Calculated properties

compound, system, method, remark, result
Ge(100)-p(2×2) with tilted dimers and no adsorbates, "reaction SiCl4 → SiCl3* + Cl* (dissociative adsorption), slab model with a 1.28 nm² lateral cell", transition-state theory on RPBE//r2SCAN+rVV10, r2SCAN+rVV10 missed its lab check on barriers, log10 of the rate in s⁻¹ per unoccupied site for gas-phase reactant at 1 Torr crossing the barrier at 100 °C -11.9; log10 of the rate in s⁻¹ per unoccupied site for gas-phase reactant at 1 Torr crossing the barrier at 200 °C -9.1; log10 of the rate in s⁻¹ per unoccupied site for gas-phase reactant at 1 Torr crossing the barrier at 300 °C -7.2; log10 of the rate in s⁻¹ per unoccupied site for gas-phase reactant at 1 Torr crossing the barrier at 400 °C -5.9
α-cristobalite SiO2(101) with 4.9 single silanols per nm², "reaction O-Mn(iPr-amd)* + H2O → O-Mn(OH)* + HiPr-amd (co-reactant's ligand exchange; following O-H* + Mn(iPr-amd)2 → O-Mn(iPr-amd)* + HiPr-amd; the grafted Mn is bonded to one O and one OH of the surface; iPr-amd = N,N'-diisopropylacetamidinato), 1.63 nm² cell", transition-state theory on rev-vdW-DF2//r2SCAN+rVV10, r2SCAN+rVV10 missed its lab check on barriers; a higher saddle may lie on the way; a lower path may exist; the products lie above the transition state; the saddle may be that of another motion, log10 of the rate in s⁻¹ per unoccupied site for gas-phase reactant at 1 Torr crossing the barrier at 100 °C 3.7; log10 of the rate in s⁻¹ per unoccupied site for gas-phase reactant at 1 Torr crossing the barrier at 200 °C 3.6; log10 of the rate in s⁻¹ per unoccupied site for gas-phase reactant at 1 Torr crossing the barrier at 300 °C 3.6; log10 of the rate in s⁻¹ per unoccupied site for gas-phase reactant at 1 Torr crossing the barrier at 400 °C 3.6; log10 k_ads→TS (k in s⁻¹) at 100 °C 5.5; log10 k_ads→TS (k in s⁻¹) at 200 °C 7.4